crystal, space group, system, theory, remark, ΔEf [eV per atom], experimental value
CoBi₂FeO₆, C2/m, -, DFT-PBEsol, -, -1.14, -
MgI₂ (magnesium iodide), -, 2D sheet, MACE-MPA-0 (machine-learned potential), -, -1.23, -
BiIn₂GaO₆, R3, -, DFT (LDA), -, -1.85, -
Ca₃NiTiO₆, R3̄c, -, PBE+U, -, -3.00, -
Ti5VC6, C2/m, -, DFT-PBEsol, -, -0.84, -
VWCN, Pmm2, -, MACE-MPA-0 (machine-learned potential), -, -0.39, -
CuAu-ordered GaAlAs₂, -, -, PET-OMat-S (machine-learned potential), -, -0.41, -
CdPbSSe, R3m, -, revPBE, doubtful: it includes the strain energy of another functional's geometry, -0.54, -
Pb3HfTi2O9, P4/mmm, -, DFT-PBE, -, -2.35, -
HfAlC₂, P4/mmm, -, TPSS, -, -0.21, -
Ag2TaNbO6, R-3, -, DFT (LDA), doubtful: it includes the strain energy of another functional's geometry, -2.23, -
CrMn₄Co₁₀Si₅, R3̄m, -, DFT-PBE, -, -0.42, -
CaGaAl2As, P3m1, -, PW91, -, -0.44, -
Cs₂TaVS₆, Fm3̄m, -, PET-OMAD-S (machine-learned potential), -, -0.95, -
AlB3N4, Imm2, -, DFT (LDA), doubtful: it includes the strain energy of another functional's geometry, -1.30, -
ZnPb3, Fm-3m, -, MACE-MPA-0 (machine-learned potential), -, 0.14, -
beta-tin selenide, Cmcm, -, MACE-MPA-0 (machine-learned potential), doubtful: it includes the strain energy of another functional's geometry, -0.43, "formation enthalpy = -94.5 kJ/mol (β, 298 K)"
Cd₃SeTe₂, Cm, "ordering with Cm symmetry, 44% of pairs unlike", PET-OMAD-S (machine-learned potential), -, -0.43, -
Zn₄SnSiO₈, F4̄3m, -, DFT-PBEsol, -, -1.65, -
NbNiSi, F-43m, -, DFT-r2SCAN, -, -0.42, -
TlInTe5, C2, -, PW91, doubtful: it includes the strain energy of another functional's geometry, -0.11, -
ZrPdGe₂Si₂, C2, -, DFT-PBE, doubtful: it includes the strain energy of another functional's geometry, -0.20, -
LaC₆, Pm3̄m, -, DFT-r2SCAN, -, 1.86, -
WMoP₂Cl₂, P6̄m2, -, PBE+D3(BJ), -, -0.05, -
PtCoGeSi, P2₁, -, DFT-PBE, -, -0.29, -
CdPbS₂, P4/mmm, -, DFT-PBE, -, -0.16, -
Ir₃NiSi₄, R3, -, PET-OMat-S (machine-learned potential), -, -0.55, -
Au₇In₃, C2, -, DFT-PBE, -, -0.12, -
ZrSi₃C₄, P3m1, -, DFT-PBEsol, doubtful: it includes the strain energy of another functional's geometry, -0.11, -
W₃MoO₁₂, P4mm, -, WC, doubtful: it includes the strain energy of another functional's geometry, -2.14, -
Hg₅S₃Se₂, R3m, -, DFT (LDA), -, -0.24, -
Ba2PbAs2, Cmc21, -, PET-OMat-S (machine-learned potential), -, -0.83, -